Calculations on Y2FePt4Ge3 (P-4m2) with r2SCAN yield an electrons per atom (filled shells, Y 4d) of 2.0, a band centre from the Fermi level (filled shells, Y 4d) of -2.72 eV, an electrons per atom (filled shells, Fe 3d) of 6.6, a band centre from the Fermi level (filled shells, Fe 3d) of -3.24 eV, an electrons per atom (filled shells, Pt 5d) of 9.0 and a band centre from the Fermi level (filled shells, Pt 5d) of -4.11 eV. Calculations on FeSnRuO6 (P42nm) with r2SCAN+U yield an electrons per atom (filled shells, Fe 3d) of 5.6, a band centre from the Fermi level (filled shells, Fe 3d) of -6.28 eV, an electrons per atom (filled shells, Sn 5s) of 0.6, a band centre from the Fermi level (filled shells, Sn 5s) of -7.29 eV, an electrons per atom (filled shells, Sn 5p) of 0.8 and a band centre from the Fermi level (filled shells, Sn 5p) of -4.95 eV. With r2SCAN, we obtain for Pd$_5$Ag$_2$ (No. 166) an electrons per atom (filled shells, Pd 4d) of 9.4, a band centre from the Fermi level (filled shells, Pd 4d) of -2.15 eV, an electrons per atom (filled shells, Ag 4d) of 9.8 and a band centre from the Fermi level (filled shells, Ag 4d) of -4.26 eV. Calculations on CaCu3Ir4O12 (Im-3) with r2SCAN yield an electrons per atom (filled shells, Cu 3d) of 9.2, a band centre from the Fermi level (filled shells, Cu 3d) of -2.96 eV, an electrons per atom (filled shells, Ir 5d) of 6.8, a band centre from the Fermi level (filled shells, Ir 5d) of -3.63 eV, an electrons per atom (filled shells, O 2p) of 5.0 and a band centre from the Fermi level (filled shells, O 2p) of -5.06 eV. With r2SCAN, we obtain for Ra$_2$PtH$_6$ (No. 64) an electrons per atom (filled shells, Pt 5d) of 9.1, a band centre from the valence band top (filled shells, Pt 5d) of -2.01 eV, an electrons per atom (filled shells, H 1s) of 1.5 and a band centre from the valence band top (filled shells, H 1s) of -2.28 eV. With r2SCAN, we obtain for GaNpO4(OH)2 (P-1) an electrons per atom (filled shells, Np 5f) of 3.5, a band centre from the valence band top (filled shells, Np 5f) of -2.22 eV, an electrons per atom (filled shells, O 2p) of 4.6, a band centre from the valence band top (filled shells, O 2p) of -2.71 eV, an electrons per atom (filled shells, H 1s) of 0.3 and a band centre from the valence band top (filled shells, H 1s) of -5.76 eV. Calculations on Y2ZnGe3 (Pnma) with r2SCAN yield an electrons per atom (filled shells, Ge 4p) of 3.1 and a band centre from the Fermi level (filled shells, Ge 4p) of -3.04 eV. With r2SCAN, we obtain for Mg5PdAu2 (Pbam) an electrons per atom (filled shells, Pd 4d) of 9.7, a band centre from the Fermi level (filled shells, Pd 4d) of -3.21 eV, an electrons per atom (filled shells, Au 5d) of 9.8 and a band centre from the Fermi level (filled shells, Au 5d) of -5.14 eV. Calculations on In6GaBi4 (P-6m2) with r2SCAN+rVV10 yield an electrons per atom (filled shells, In 5s) of 1.4, a band centre from the Fermi level (filled shells, In 5s) of -4.61 eV, an electrons per atom (filled shells, In 5p) of 1.7, an electrons per atom (filled shells, Ga 4s) of 1.4, a band centre from the Fermi level (filled shells, Ga 4s) of -5.34 eV and an electrons per atom (filled shells, Ga 4p) of 1.7. Calculations on Rb2BiCo3F12 (C2/m) with r2SCAN+U yield an electrons per atom (filled shells, Co 3d) of 7.0, a band centre from the valence band top (filled shells, Co 3d) of -3.34 eV, an electrons per atom (filled shells, F 2p) of 5.7 and a band centre from the valence band top (filled shells, F 2p) of -4.10 eV. Calculations on RuAuZn (No. 129) with r2SCAN yield an electrons per atom (filled shells, Ru 4d) of 7.4, a band centre from the Fermi level (filled shells, Ru 4d) of -2.85 eV, an electrons per atom (filled shells, Au 5d) of 9.8, a band centre from the Fermi level (filled shells, Au 5d) of -4.72 eV, an electrons per atom (filled shells, Zn 3d) of 10 and a band centre from the Fermi level (filled shells, Zn 3d) of -7.42 eV. Calculations on KPdUSe$_3$ (No. 63) with r2SCAN+rVV10 yield an electrons per atom (filled shells, K 3p) of 6.0, a band centre from the valence band top (filled shells, K 3p) of -14.03 eV, an electrons per atom (filled shells, Pd 4d) of 9.2, a band centre from the valence band top (filled shells, Pd 4d) of -2.33 eV, an electrons per atom (filled shells, U 6d) of 2.7 and an electrons per atom (filled shells, U 5f) of 2.9.